## O vacancy near the monoclinic-HfO2(001)/amorphous-SiO2 interface, 0.5 Å from interface 2, on the monoclinic HfO2 side
HSE results
remark: one site in one model; one charge is only metastable; this method missed its lab check
height of the -1/-2 charge-state transition level above the valence band maximum of monoclinic HfO2: 5.74 eV